We ran LDA+SOC on a substitutional Pt impurity at the Pd site in PdAl2 in Fm-3m, cubic (12.5% Pt-doped) and found that its D(E) averaged from about 0.4 eV below to about 0.4 eV above E_F is 0.385 states/eV per atom. When a substitutional Sn impurity at the In site in Cu3Au-type Ni3In (site fraction 1/8) is calculated with PBEsol, the D(E) averaged from about 0.4 eV below to about 0.4 eV above E_F is 1.144 states/eV per atom, the degree of spin polarisation around E_F is -23.67 %, the net μ_spin per cell is 4.801 μB and the maximum local spin moment is 0.220 μB. When a neutral In antisite on the Au site (next to 5 In and 3 Sb) in Au4In4Bi3Sb in Cm, monoclinic (36-atom cell, chemical potentials of the pure elements) is calculated with PET-OMat-S (machine-learned potential), the formation enthalpy is 0.62 eV. When the (11-20) surface of BiGaTeO6 in P312 (5.2 Å film) is calculated with HSE06, the EA is 4.32 eV. In the lab, SrAl4O7 (C2/c) shows an optical gap of 5.11 eV (powder, doped with 15% Dy3+, combustion synthesis, UV absorption). We ran r²SCAN+D3(BJ) on a substitutional Rb impurity at the Sr site in strontium dialuminate in C2/c, monoclinic (site fraction 1/4) and found that its calculated maximum gap around the Fermi energy is 4.058 eV and its calculated E_LUMO − E_HOMO is 0.796 eV. When a (10-10) slab of Li3YAs2 (ca. 11 Å thick, in the ordered crystal's own setting, outermost Li sites occupied by Na) is calculated with PBEsol, the ionisation energy is 2.99 eV. We ran WC on Zr2VFe3 in P63/mmc, hexagonal (remark: doubtful) and found that its calculated energy band gap is 0.00 eV. We ran HISS on a neutral Si antisite on the Ir site in SrIrSi in P4/nmm, tetragonal (calculated in a cell of 24 atoms) and found that its D(E) averaged from about 0.4 eV below to about 0.4 eV above E_F is 0.371 states/eV per atom. We ran rev-vdW-DF2 on a (001) slab of Sc3Au2Ga4 in C2/m, monoclinic (film thickness 21.9 Å) (remark: doubtful: it includes the strain energy of another functional's geometry) and found that its specific surface energy is 1.21 J/m². When Au4In3Sb3 in P3m1, trigonal is calculated with PBEsol, the bulk elastic modulus is 85 GPa. We ran PET-OMAD-S (machine-learned potential) on a neutral H interstitial in Hf4NbC2N3 in I4mm (50-atom cell, from the pure elements) and found that its formation enthalpy is 1.31 eV. When a (101) slab of NaTlO2 in I41/amd, tetragonal (film thickness 12.8 Å) is calculated with SevenNet-l3i5+D3(BJ) (machine-learned potential), the specific surface energy is 0.78 J/m².